DFT results

Calculations on TaPt6Al in P4/mmm with HSE06 yield a lowest optical phonon at the zone centre (negative if imaginary) of 87.11 cm⁻¹.